We ran CCSD(T) with measured sublimation enthalpies on the reaction 3 MoO2Cl2(g) + 4 CO(g) → Mo(s) + 2 MoOCl3(g) + 4 CO2(g) and found that its reaction enthalpy at 298 K is -2.09 eV.

When the reaction Ru(cymene)(chd)(g) + 2 CH3CH2OH(g) → Ru(s) + C6H6(g) + 2 CH3CHO(g) + 5 C2H4(g) (chd: 1,3-cyclohexadiene, cymene: p-cymene) is calculated with CCSD(T) with measured sublimation enthalpies, the reaction enthalpy at 298 K is 3.77 eV.

When the reaction Ir(acac)(CO)2(g) + 9/2 CH3OH(g) → Ir(s) + 4 CH3CHO(g) + 7/2 HCHO(g) + H2O(g) (acac: acetylacetonate) is calculated with ωB97M-V with measured sublimation enthalpies (remark: this method missed its lab check), the reaction enthalpy at 298 K is 2.82 eV.